Within r²SCAN ΔSCF on r²SCAN+rVV10 geometries, a C atom (in C3H9Si; bonded to 3 H and Si; one of 3 alike) of reacted SiHMe3 (split into C3H9Si (on N) and H (on Si)) on amorphous Si3N4 with 4.3 NH2 and 4.3 NH per nm² (coverage 0.86 per nm²) (remark: not checked against measurements; one small patch, and a learned potential made the glass; the surface is metastable, as it has a lower form; other products may be lower) is found to have a core-level C 1s binding-energy shift (relative to C bonded to 3 H and Si in gaseous SiHMe3) of -1.31 eV, an initial-state part of the C 1s shift (relative to C bonded to 3 H and Si in gaseous SiHMe3) of -0.40 eV and a final-state (screening) part of the C 1s shift (relative to C bonded to 3 H and Si in gaseous SiHMe3) of -0.91 eV. Within transition-state theory on r²SCAN+rVV10, the reaction Si(nPr)(OMe)3 → C6H15O3Si* + H* (by C-H scission; Si(nPr)(OMe)3 = trimethoxy(propyl)silane) on bare Pt(111) (1.07 nm² cell, gas at 10 Pa) (remark: this method missed its lab check on sticking probabilities; assumes that the H is carried off; its electronic state is in doubt; with estimated vibrations) is found to have a log10 of the net rate per site in s⁻¹ at 150 °C, for this reaction in the absence of competing ones of 4.3, a log10 of the net rate per site in s⁻¹ at 250 °C, for this reaction in the absence of competing ones of 4.2, a log10 of the net rate per site in s⁻¹ at 350 °C, for this reaction in the absence of competing ones of 3.6 and a log10 of the net rate per site in s⁻¹ at 450 °C, for this reaction in the absence of competing ones of 2.8. Ta(NMe2)5 adsorbed on α-quartz SiO2(0001) with 9.7 geminal silanols per nm² (undissociated, 0.70 molecules/nm²) was studied in r²SCAN+rVV10, where its shortest nonbonded H···H distance between adsorbate and surface equals 2.28 angstrom. Within PBEsol ΔSCF on r²SCAN geometries, a Si atom (bonded to 4 O at 1.60 to 1.63 Å; 5.4 Å into the amorphous SiO2 from the electrode's outer plane) in a stack of TaN(001)/a-SiO₂/TaN(001) stack with 4.0 extra O atoms per nm² (remark: atoms' shifts narrowly missed their lab check; one small model of the interface; the shift's zero is unsure by a few tenths of an eV; the frozen core made Si's shifts 12% too large in test molecules) is found to have a silicon 2p binding energy minus its average over the amorphous SiO₂ region 3 to 5.5 Å away from the metal of -0.05 eV, an initial-state contribution to the Si 2p core-level shift relative to the mean line in the amorphous SiO₂ at 3 to 5.5 Å from the metal of -0.05 eV and a final-state term of ΔEB(Si 2p) relative to the mean line 3–5.5 Å from the metal in a-SiO₂ of 0.00 eV. Within GGA-PBEsol, Sc-substituted AlN in the layered hexagonal phase, kept flat, with Sc at 8.33% cation-site occupancy (epitaxially strained to the (0001) plane of the wurtzite phase at +1% biaxial strain, single Al₄₄Sc₄N₄₈ SQS) (remark: not checked against measurements) is found to have a relative energy with respect to the wurtzite film of 266.1 meV per formula unit. A Mo atom (bonded to 12 C) of gaseous bis(benzene)molybdenum (Mo(C6H6)2) (isolated molecule) was studied in r²SCAN+rVV10, where its Mo-C bond distance equals 2.28 angstrom. Cᵢ in cubic C (Fd3̄m) (charge +1, spin 1/2, about D2 symmetry, nucleus: C with 4 C at 1.49 to 1.55 Å, 2.23 Å from the atom with the most spin, mean of 4 alike) was studied in DD-PBE0 on HSE06 geometries, where its A_iso(¹³C) equals 25.2 MHz, its ¹³C anisotropic hyperfine parameter b (A∥ = a + 2b) equals 4.13 MHz and its local spin population from Voronoi analysis equals 0.031 electrons. Within GGA-PBEsol, Ptᵢ in Ge (in the lowest-energy configuration along its migration path) (remark: the same calculation in r2SCAN missed its lab check) is found to have an algebraically smallest eigenvalue of Pij, the elastic dipole tensor, in the 0 charge state (positive if the crystal expands) of 7.3 eV, a middle principal value of the elastic dipole tensor Pij at q = 0 (positive = expands the crystal) of 7.3 eV and a largest principal value of the elastic dipole tensor in charge state 0 (positive for lattice expansion) of 7.6 eV. Within optB88-vdW//r²SCAN+rVV10, the reaction HfCl4 → HfCl3* + Cl* at a full inhibitor layer of (dimethylamino)trimethylsilane (bound by SiMe3(NMe2) → SiC5H14N* + ½ H2; 2.0 per nm²), less one molecule per cell, on clean (0001) facet of Co (supercell area of 1.47 nm²) (remark: not checked against measurements; from a constrained structure, not a true saddle) is found to have a transition-state energy referenced to the reactants at infinite separation of -2.25 eV, a barrier height measured from the adsorbed state of 0.11 eV and a transition-state energy difference between the inhibited and uninhibited surfaces (inhibited − uninhibited, each at its best site) of -0.50 eV. Within ωB97M-V//ωB97X-D3(BJ), an intermediate structure along the reaction coordinate for gas-phase BH₃ addition to WOCl₄ yielding WH(BH₂O)Cl₄ (spin singlet, original and newly formed bonds coexisting) (remark: not checked against measurements) is found to have a H_rel (298 K, separated reactants as zero) of -42.4 kJ mol⁻¹. Within ωB97M-V/C-PCM//B3LYP-D4, the aqueous cleavage of the In-O bond of In(OH)2(H2O)-OZn(OH)(H2O)2 (a cluster model of an oxide of In, Ga, Zn or Sn, such as IGZO or ITO) by OH⁻ (3 more waters included explicitly, 1 mol dm⁻³ etchant, proceeds by hydrolysis) (remark: this method missed its lab check; the metal has fewer neighbors than in many solids, so may react far more easily than its film; the metal may hold too few waters; ωB97M-V's barriers on metals are below measured ones; forms with a further bridge, which can be much lower, were left out) is found to have an activation free energy at 25 °C (largest rise from the reactants or any earlier minimum) of 44.2 kJ mol⁻¹ and a log10 k (Eyring, per bond, k in s⁻¹, 25 °C, 1 M etchant) of 5.0. Within ωB97X-D3(BJ), gaseous ZrFCl3⁺ (doublet, cation of: trichlorofluorozirconium) is found to have a Zr Hirshfeld charge of 0.97 e, a F Hirshfeld charge of -0.18 e, a minimum Hirshfeld charge on a single Cl atom of -0.04 e, a most positive Hirshfeld charge on a single Cl atom of 0.12 e, an integrated spin density on the Zr atom (Hirshfeld partitioning) of -0.01 and an integrated spin density on the F atom (Hirshfeld partitioning) of 0.00.